DFT results

- wurtzite AlN doped with 16.7% Y on the cation sites, (0001) film, εxx = εyy = +3%, single SQS cell (Al₄₀Y₈N₄₈): DFT-LDA (remark: not checked against measurements) longitudinal sound speed along c at open circuit 8.75 km/s
- wurtzite GaN doped with 41.7% Sc on the cation sites, (0001) film, εxx = εyy = +3%, single SQS cell (Ga₂₈Sc₂₀N₄₈): r2SCAN+rVV10 (remark: not checked against measurements) longitudinal sound speed along c at open circuit 6.61 km/s
- wurtzite AlN with B on 4.17% of the cation sites, (0001) film at -2% biaxial strain, one quasi-random Al46B2N48 cell: r2SCAN meta-GGA (remark: not checked against measurements) longitudinal sound speed along c at open circuit 11.69 km/s
- wurtzite Al₀.₇₅Sc₀.₂₅N with 2.08% Ca and 2.08% Hf on the cation sublattice, fully relaxed, single Al₃₄Sc₁₂HfCaN₄₈ SQS: HSE06 hybrid DFT longitudinal sound speed along c at open circuit 8.98 km/s